- gallium germanide (Ga8Ge) [Fmmm, #69]: r²SCAN, for the best-conducting or the mean polarisation lowest plasmon energy (best-conducting or mean polarization) 14.56 eV
- Sr2CaOs9Pt3Sb36(11-20) surface [P-3, #147]: r²SCAN (remark: may be polar) surface energy per unit area 1.1 J m⁻²
- RhPO4 [Imma, #74]: r²SCAN formation energy per atom -1.7 eV/atom
- BiCO3 [R3m, #160]: HSE06 with spin-orbit coupling linear spin-splitting coefficient at the conduction band minimum (HSE06) 0.71 eV Å, HSE06 overall share of conduction-band-edge spins along a single axis 54 %, HSE06+SOC band gap indirectness (E_dir − Eg) 0.02 eV, overall uniaxial spin fraction at the valence band maximum in HSE06 50 %, valley splitting at the valence band maximum (HSE06) 0.000 meV, Rashba contribution to the spin texture at the conduction band edge (HSE06) 83 %
- Ba3Lu2Y2O9 [R3]: r²SCAN calculated energy gap 3.9 eV
- KGeSb [R3m, #160]: HSEsol total magnetic moment per atom 0.0 μ_B/atom
- CaFe3Ti4O12 [Im-3]: a learned potential, harmonic, on a structure that the potential relaxed and DFT didn't lowest zone-center optical phonon frequency (MLIP, imaginary shown as negative) -43 1/cm, ω_max(Γ) (MLIP, no LO-TO splitting) 758 1/cm, phonon ω_min over cell-doubling q (ML potential, < 0 if imaginary) -85 1/cm, largest imaginary phonon frequency from a machine-learning potential (given as negative, 0 if none) -85 1/cm, upper limit of the phonon spectrum predicted by an ML potential 799 1/cm
- ZrNiAl2 [Cmcm], (041) surface, no spin: r²SCAN+rVV10 surface energy per unit area 2.2 J m⁻²
- K7CN2 [P-3m1, #164]: r²SCAN volume per atom 49 A^3/atom
- thallium barium tin telluride (Tl2BaSnTe4) [P-421c, #114]: r²SCAN+rVV10 signed distance to the hull of all other phases (positive above) -3 meV per atom
- Na-Mg-Bi compound NaMgBi [P4/nmm, #129]: r²SCAN+rVV10 formation energy per atom -0.5 eV/atom
- MgHf3C2N2 [R-3m, #166]: Meep, on r²SCAN extinction ratio of the wire-grid polarizer at 193 nm 36.8 dB, transmittance of the wire-grid polarizer at 193 nm 24 %
- TaV2 Laves phase [Fd-3m, #227]: r²SCAN+rVV10 ρ 10.58 g/cm³, signed distance to the hull of all other phases (positive above) 14 meV per atom, cohesive energy of the solid 6.19 eV/atom, DOS at the Fermi level 1.70 per eV per atom
- indium tin iodide (InSnI3) [Pnma, #62]: HSE06 calculated direct gap Eg^dir 1.54 eV
- scandium tantalum oxide (ScTaO4) [P-421m, #113]: r²SCAN shear modulus 106 GPa, E 272 GPa
- cesium bismuth mercury sulfide (CsBiHgS3) [Cmcm, #63]: HSEsol formation energy per atom -0.6 eV/atom
- yttrium beryllium iodide (Y6BeI12) [P-1, #2]: HSE06+D3 (remark: relaxed again to a volume 10% smaller than its try's, with a line 94% as strong at 469 cm⁻¹) position of the strongest IR peak (HSE06) 497 1/cm
- LiCo2Si [Fm-3m]: r²SCAN compression modulus 193 GPa
- Mn-Ni-Al compound MnNi4Al3 [Im-3m, #229]: r²SCAN volume per atom 12 A^3/atom
- BiTe [R-3m]: r²SCAN+rVV10 hyperbolic bandwidth 0.00 eV, chroma C* 1, CIELAB L* 96, a* (CIE 1976 L*a*b*) 0.00, b* value 1, minimum ħω_p over polarizations 10.43 eV
- magnesium hafnium hydride (MgHfH4) [R-3m, #166]: r²SCAN formation energy per atom -0.4 eV/atom
- beryllium telluride (BeTe) [P63mc, #186]: G0W0@r²SCAN (with r²SCAN's spin-orbit coupling added) smallest direct bandgap in single-shot GW (G₀W₀) with spin–orbit effects 3.91 eV, calculated direct QP gap minus fundamental QP gap (G_0W_0, SOC included) 0.77 eV
- AlGeO3 [P21/c]: HSE06 calculated energy gap 6.2 eV
- Cs3AsTe3(101) surface [C2/c, #15]: r²SCAN+rVV10 surface energy per unit area 0.3 J m⁻²
- YBO3 [P212121]: HSE06+D3 calculated energy gap 7.1 eV
- Na2LiTaNb2O6 [P3m1, #156], temperature: 300: Boltzmann equation in the hybrid HSE06 HSE06-BTE ⟨κl⟩ at 300 K 21.10 W m⁻¹ K⁻¹, lowest directional lattice thermal conductivity at 300 K from the Boltzmann transport equation with HSE06 2.67 W m⁻¹ K⁻¹, ratio of largest to smallest principal lattice thermal conductivity at 300 K from the phonon Boltzmann equation at the HSE06 level 11.37, mean ratio of phonon linewidth to phonon frequency at 300 K from the Boltzmann equation with HSE06 force constants 1.50 %, wave-like tunneling fraction of κL at 300 K from the Boltzmann transport equation with HSE06 1.35 %
- Cs4ZnGa2SnTe8 [Cc, #9]: Boltzmann equation in r²SCAN relative coherence contribution to the lattice thermal conductivity at 300 K (BTE, r2SCAN) 43.96 %, r2SCAN Boltzmann-transport lattice thermal conductivity anisotropy (highest/lowest direction) at 300 K 1.82, 300 K lattice thermal conductivity (LTC) in the lowest-κ direction from r2SCAN Boltzmann transport calculations 0.17 W m⁻¹ K⁻¹, average relative linewidth ⟨Γ/ω⟩ at 300 K from the r2SCAN phonon Boltzmann equation 6.09 %, average lattice thermal conductivity at 300 K (r2SCAN) 0.26 W m⁻¹ K⁻¹
- BaGeO3 [P63cm, #185]: r²SCAN total magnetic moment per atom 0.0 μ_B/atom
- ZnGeAs2 [P-42c, #112]: r²SCAN+rVV10 ρ 5.37 g/cm³, signed distance to the hull of all other phases (positive above) 14 meV per atom, cohesive energy of the solid 3.17 eV/atom, DOS at the Fermi level 0.01 per eV per atom; vs measured: ZnGeAs2 (chalcopyrite, I-42d): density = 5.32 g/cm³
- copper cobalt rhodium oxide (Cu4Co3RhO8) [R-3m, #166]: r²SCAN+U volume per atom 10 A^3/atom
- LuGeAsTe4 [Pnma, #62]: r²SCAN total magnetic moment per atom 0.0 μ_B/atom
- potassium nickel oxide (KNiO2) [C2/m, #12]: r²SCAN+U ρ 3.14 g/cm³, signed distance to the hull of all other phases (positive above) 14 meV per atom